Task: estimate the PBE+D3(BJ) result for tetradymite-type Sb2SeTe2 (space group R-3m) (+2% biaxial strain in the (0001) plane, other dimensions held).
Answer: softest optical mode frequency at q = 0 (negative if unstable) 46.44 cm^-1

Task: estimate the SevenNet-l3i5 (machine-learned potential) result for tetragonal Al2CuCo2 (space group No. 139).
Answer: softest optical mode frequency at q = 0 (negative if unstable) 127.5 cm^-1

Task: estimate the r²SCAN result for Ga3AsSb2 (space group I-4m2) (+2.4% uniaxial strain along [001], other dimensions held) (remark: doubtful: differences from other cells or methods may come from unequal k-meshes, smearings or other settings).
Answer: softest optical mode frequency at q = 0 (negative if unstable) 49.33 cm^-1

Task: estimate the PBE result for Sn3GePb2 (space group Imm2).
Answer: softest optical mode frequency at q = 0 (negative if unstable) 24.53 cm^-1

Task: estimate the PBEsol result for tetragonal LiInO (space group No. 123) (-1.5% isotropic strain within the (001) plane).
Answer: softest optical mode frequency at q = 0 (negative if unstable) 87.61 cm^-1

Q: What does PBE give for tetragonal ordered Ba0.5Ca0.5HfO3 (space group No. 123)?
A: The softest optical mode frequency at q = 0 (negative if unstable) is -125.7 cm^-1.

Q: What does GFN1-xTB (tight binding) give for monoclinic AlGa2BiP4 (space group No. 6)?
A: The softest optical mode frequency at q = 0 (negative if unstable) is 54.26 cm^-1.

Task: estimate the PBE result for orthorhombic SnPbSSe (space group No. 25) (-2.25% isotropic strain within the (001) plane).
Answer: softest optical mode frequency at q = 0 (negative if unstable) 43.91 cm^-1